First-principles data

At the ωB97M-V//r2SCAN+rVV10 level, the reaction O-H* + (O)2GaEt* → (O)3Ga* + C2H6 (later ligand exchange; following O-H* + GaEt3 → O-GaEt2* + C2H6 and then O-H* + O-GaEt2* → (O)2GaEt* + C2H6; the grafted Ga is bonded to two O of the surface) on amorphous SiO₂ with a surface OH concentration of 4.1 per nm² (1.45 nm² simulation cell) (remark: r2SCAN+rVV10 missed its lab check on barriers; may be largely strain; one patch of a glass that a learned potential made) shows an activation barrier of 2.02 eV and a reverse barrier (from the adsorbed products) of 1.32 eV.
At the ωB97M-V//r2SCAN+rVV10 with a CCSD(T) cluster correction level, the etch step (*Si)2(*SiH)GeF + HF(g) → (*Si)(*SiH)GeF2 + *SiH (HF breaking the Ge-Si back bond; Ge in place of the reacting Si atom) on (2×1) Si(100) with H on every dimer atom, one each (in-plane supercell area: 1.18 nm2) (remark: r2SCAN+rVV10 missed its lab check on barriers) shows an activation barrier (from the adsorbed state) of 2.23 eV, a transition-state energy (relative to the separated reactants) of 1.74 eV and a reverse barrier of 1.64 eV.